Within r2SCAN+rVV10, Cu2CrSe4 (space group I-42m) (+2% uniaxial strain along [001], other dimensions held) is found to have a strain energy of 0.754 meV/atom and an axial stress under uniaxial loading (tensile positive) of 0.611 GPa.
Within rVV10, C6F6 (space group P21/c) is found to have a CBM effective mass of 0.67 m_0.
Within DFT (r2SCAN), Hf4NbCrN6 (space group Amm2) is found to have a B0 of 255 GPa.
Within mBEEF, CdAs2 (space group I4122) (ε_biax = +2% in the (110) plane) is found to have a strong optical absorption onset E_onset at 10 μm⁻¹ of 1.749 eV, a 589 nm reflectivity of 42.71 %, a refractive index at 589 nm of 4.510, an absorption index k at 589 nm of 1.063, a refractive index at 193 nm of 1.272 and an absorption index k at 193 nm of 2.182.
Y2In4O9 (space group Cm) (ε_biax = -1% in the (001) plane) was studied in DFT (r2SCAN), where its longest Y bond length in the first coordination shell equals 2.526 angstrom and its strain perpendicular to the (001) plane equals 0.745 %.
Sr5PbS6 (space group P-31m) was studied in hybrid DFT (HSE06), where its formation enthalpy equals -1.9 eV/atom.
Sr4SnGeO8 (space group Cmmm) was studied in rigid-ion Morse (force field), where its B0 equals 121 GPa.
NaBe4As3 (space group P4/mmm) was studied in BEEF-vdW (remark: doubtful: the gap is so narrow that the bands may be inverted), where its CBM effective mass equals 0.42 m_0.
CuNiO2 (space group I4122) (+3% biaxial strain in the (100) plane) was studied in PET-MAD-S 1.6 (machine-learned potential), where its atomic volume equals 10 Å3/atom.
Mo2GaC MAX phase (space group P63/mmc) (-0.8% uniaxial strain along [0001]) was studied in rSCAN, where its electronic density of states near the Fermi level (within about 0.2 eV) equals 0.549 states/eV per atom.
KFeO6I (space group P312) (under 5 GPa) was studied in LDA+U (remark: doubtful: it relaxed to a cell whose proportions differ from the given one's by over 8%), where its magnetic moment per atom equals 0.4 Bohr magnetons per atom.
Within PET-MAD-S 1.6 (machine-learned potential), Pt5NiPdSi2 (space group I-4m2) (+1% biaxial strain in (001), no Poisson relaxation) is found to have a strain energy of 3.928 meV/atom and a mean in-plane stress σ∥ (positive = tensile) of 3.825 GPa.